Computed values

1. Rh₃TiZr₂ (space group Immm, no. 71): optB88-vdW density of states within about 0.4 eV of the Fermi energy 0.575 states/eV per atom
2. Fe2B (space group I4/mcm), Cu substituting for Fe, 1 in 16: HSE (remark: doubtful) substitution energy E_sub 0.97 eV
3. MoRh₂Zn (space group P4/mmm, no. 123), neutral rhodium antisite on the zinc site, supercell size: 32 atoms, reference: pure elements: GGA-PBEsol E_form 1.69 eV
4. BNi₂Pd(010) surface (space group Cmcm, no. 63), 8.3 Å thick film: GGA-PBEsol surface energy 2.07 J m⁻²
5. MgAuSb, (110) film, about 11 Å thick (on the ordered crystal's own axes), with Sn for the outermost Mg: r²SCAN (remark: doubtful) density of states within about 0.2 eV of the Fermi energy 0.248 states/eV per atom
6. HfZrS2Se2 (space group Cm): HSE06+D3 cell volume per atom 24.4 A^3/atom
7. RhRu₅Ta₆(100) surface (space group C2/m, no. 12), 12.5 Å thick film: PET-OMAD-S (machine-learned potential) surface energy 3.00 J m⁻²
8. Sc2SbS (space group R3m), (11-20) surface, 7.4 Å film: GGA-PBEsol E_vac − EF 3.83 eV
9. Hf2Zr5C3N4 (space group Cm), neutral Zr vacancy (site 2 of 5), 42-atom cell: r²SCAN density of states within about 0.4 eV of the Fermi energy 0.221 states/eV per atom
10. Au₂SrZn₂ (space group P4/nmm, no. 129): r²SCAN cell volume per atom 21.3 A^3/atom
11. CrFeY₂ (space group R3m, no. 160), manganese replacing chromium, sublattice concentration 1/7: r²SCAN density of states within about 0.4 eV of the Fermi energy 0.988 states/eV per atom
12. As₂Ba₆Pt (space group P-1, no. 2), palladium replacing platinum, sublattice concentration 1/4: vdW-DF2 (remark: doubtful: it includes the strain energy of another functional's geometry) substitution energy E_sub 0.85 eV
13. In2Si2O7 (space group C2/m), Pd substituting for In, 1 in 6: GGA-PBEsol net spin magnetisation per cell 1 Bohr magnetons, maximum local spin moment 0.575 Bohr magnetons
14. Cr₃N₇Ti₂Zr₂ (space group R3m, no. 160), sulfur replacing nitrogen (site 4 of 7), x_S = 14.3%: r²SCAN density of states within about 0.4 eV of the Fermi energy 0.351 states/eV per atom, degree of spin polarisation around EF 2.07 %, net spin magnetisation per cell 7.41 Bohr magnetons, maximum local spin moment 2.562 Bohr magnetons
15. AuNa₃O₂(100) surface (space group P4₂/mnm, no. 136), 14.5 Å thick film: HSE surface energy 0.55 J m⁻²
16. Hf4TeS3H4Br4 (space group R3m): rev-vdW-DF2 enthalpy of formation -1.27 eV atom⁻¹
17. AlC₂GaTa₄(11-20) surface (space group P-6m2, no. 187), 7.7 Å thick film: HSE theoretical Eg 0.00 eV
18. CdS₂SeTe₃Zn₅ (space group Cm, no. 8): Stillinger-Weber (force field) bulk elastic modulus 74 GPa
19. In3Ga3P2As4 (space group P1), neutral As vacancy (site 4 of 4), 24-atom cell, from the pure elements: r2SCAN-L (remark: doubtful: it includes the strain energy of another functional's geometry) E_form 2.37 eV
20. Au₃BiInSb (space group P2₁/m, no. 11), neutral vacancy on the bismuth sublattice, supercell size: 24 atoms, reference: pure elements: GGA-PBEsol E_form 0.53 eV
21. CsLiTlBi (space group R3m), (11-20) surface, 7.3 Å film: HSE surface energy 0.27 J m⁻²
22. Ag₅CuNi₈ (space group Amm2, no. 38): MACE-MPA-0 (machine-learned potential) enthalpy of formation 0.17 eV atom⁻¹
23. AgGaTe2 (space group R3m), S substituting for Te (next to 1 Ag and 3 Ga), 1 in 14: GGA-PBEsol density of states within about 0.4 eV of the Fermi energy 0.293 states/eV per atom
24. Ag₇Al₆Au (space group Amm2, no. 38): r²SCAN density of states within about 0.4 eV of the Fermi energy 0.236 states/eV per atom
25. Sr2Ir3PtGa4 (space group P-4m2), Si substituting for Ga (site 1 of 3), 1 in 16: optB88-vdW density of states within about 0.4 eV of the Fermi energy 0.389 states/eV per atom
26. NbO₄V (space group Cmm2, no. 35): r2SCAN+SOC net magnetization 0.32 μB/atom
27. A15 IrV₃ (space group Pm-3n, no. 223), platinum replacing vanadium, sublattice concentration 1/24: HSE substitution energy E_sub 0.48 eV
28. TaNb5C6 (space group P-3m1): GGA-PBEsol density of states within about 0.4 eV of the Fermi energy 0.346 states/eV per atom
29. CrNi₇ (space group P4/mmm, no. 123), neutral vacancy on the chromium sublattice, supercell size: 32 atoms: r²SCAN density of states within about 0.4 eV of the Fermi energy 1.238 states/eV per atom, degree of spin polarisation around EF -33.49 %, net spin magnetisation per cell 25.27 Bohr magnetons, maximum local spin moment 2.559 Bohr magnetons
30. Pd2Au6Al (space group C2/m), (110) surface, 5.8 Å film: HSE12s (remark: doubtful) density of states within about 0.2 eV of the Fermi energy 0.228 states/eV per atom
31. IrMgPtTi(100) surface (space group I-4m2, no. 119), 6.2 Å thick film: HSE theoretical Eg 0.00 eV
32. roterbärite (BiCuPdSe₃), (001)-oriented surface, 13.3 Å thick film: HSE electron affinity 4.22 eV